Calculated properties

MACE-MPA-0 (machine-learned potential) predicts that the (11$\bar{2}$0) layered LiRhO$_{2}$ surface (7.6 Å thick film) has a surface energy per unit area of 1.5 J/m^2. PBEsol predicts that the (100) facet of cobalt gallium germanide Co$_{3}$Ga$_{2}$Ge$_{2}$ in Immm, No. 71 (3.9 Å thick film) has a surface energy per unit area of 1.4 J/m^2. HSE06 predicts that the (100) facet of Pd-Au compound Pd$_{4}$Au$_{5}$ in I4/mmm, No. 139 (12.8 Å thick film) (remark: doubtful: it includes the strain energy of another functional's geometry) has a surface energy per unit area of 1.4 J/m^2. r²SCAN+rVV10 predicts that the (11$\bar{2}$0) InAl$_{2}$NAs$_{2}$ surface in P3m1, No. 156 (9.6 Å thick film) has a surface energy per unit area of 0.8 J/m^2. optPBE-vdW gives the (110) facet of In-Ni-Bi compound InNiBi in F$\bar{4}$3m, No. 216 (6.7 Å thick film) (remark: doubtful: it includes the strain energy of another functional's geometry) a surface energy per unit area of 0.6 J/m^2. r2SCAN gives the (100) facet of niobium rhodium arsenide NbRhAs$_{2}$ in Pnma, No. 62 (8.5 Å thick film) a surface energy per unit area of 1.7 J/m^2. MACE-MPA-0 (machine-learned potential) predicts that the (001) facet of Cu-Al compound Cu$_{2}$Al in Cmcm, No. 63 (8.5 Å thick film) has a surface energy per unit area of 1.1 J/m^2. PBEsol gives the (010) facet of barium gallium tin antimonide BaGaSnSb$_{3}$ in P2$_{1}$/m, No. 11 (9.0 Å thick film) a surface energy per unit area of 0.4 J/m^2. PBEsol gives the (10$\bar{1}$0) facet of Lu-Re compound LuRe$_{2}$ in P6$_{3}$/mmc, No. 194 (9.2 Å thick film) a surface energy per unit area of 2.5 J/m^2. HSE06 predicts that the (11$\bar{2}$0) facet of Au-Cu-Sn compound AuCu$_{2}$Sn$_{3}$ in R$\bar{3}$, No. 148 (7.3 Å thick film) (remark: doubtful: it includes the strain energy of another functional's geometry) has a surface energy per unit area of 0.8 J/m^2. r2SCAN gives the (111) facet of Y-Ga compound YGa$_{3}$ in Pm$\bar{3}$m, No. 221 (14.6 Å thick film) a surface energy per unit area of 0.9 J/m^2. r2SCAN gives the (010) SnSi$_{8}$C surface in Cm, No. 8 (5.6 Å thick film) a surface energy per unit area of 1.3 J/m^2. MACE-MPA-0 (machine-learned potential) predicts that the (110) facet of Y-Pt-Au compound Y$_{5}$PtAu$_{4}$ in P4/mmm, No. 123 (10.0 Å thick film) has a surface energy per unit area of 0.8 J/m^2. r²SCAN+D3(BJ)-ATM predicts that the (110) ordered Ta$_{0.375}$Nb$_{0.625}$ surface in P4/mmm, No. 123 (9.3 Å thick film) (remark: doubtful: it includes the strain energy of another functional's geometry) has a surface energy per unit area of 2.6 J/m^2. PBEsol gives the (0001) facet of Ir-Rh compound Ir$_{2}$Rh in P$\bar{3}$m1, No. 164 (19.8 Å thick film) a surface energy per unit area of 2.6 J/m^2. PBEsol predicts that the (11$\bar{2}$0) facet of Zr-Ni-Sn compound Zr$_{2}$Ni$_{3}$Sn$_{2}$ in R3m, No. 160 (8.7 Å thick film) has a surface energy per unit area of 1.8 J/m^2. r²SCAN+D3(BJ) gives the (001) facet of strontium platinum germanide Sr$_{3}$Pt$_{4}$Ge$_{2}$ in C2/m, No. 12 (8.5 Å thick film) a surface energy per unit area of 1.0 J/m^2. LDA gives the (010) facet of titanium antimonide Ti$_{5}$Sb in Cmmm, No. 65 (13.0 Å thick film) (remark: doubtful: it includes the strain energy of another functional's geometry) a surface energy per unit area of 2.5 J/m^2. HSE06 predicts that the (110) facet of cesium cobalt hydride Cs$_{3}$CoH$_{6}$ in Fm$\bar{3}$m, No. 225 (9.3 Å thick film) has a surface energy per unit area of 0.3 J/m^2. PBEsol gives the (001) facet of Hf-Pt-Cu compound HfPt$_{2}$Cu in Pmmn, No. 59 (9.6 Å thick film) a surface energy per unit area of 1.7 J/m^2. PBEsol gives the (010) facet of calcium magnesium sulfide CaMg$_{2}$S$_{3}$ in Immm, No. 71 (8.1 Å thick film) a surface energy per unit area of 0.5 J/m^2. PBEsol predicts that the (100) surface of MnRh2Sb in I4/mmm (6.1 Å film) has a surface energy per unit area of 1.7 J/m^2. Experimentally, ZnSe (F-43m) has a surface energy of 0.6 J/m² ((110) face, fracture energy, fracture experiments). LDA predicts that the (100) surface of ZnSe in P42/mnm (10.3 Å film) (remark: doubtful: it includes the strain energy of another functional's geometry) has a surface energy per unit area of 0.4 J/m^2. HISS gives the (100) surface of BaRh2Zn2 in I4/mmm (11.2 Å film) (remark: doubtful: it includes the strain energy of another functional's geometry) a surface energy per unit area of 1.1 J/m^2.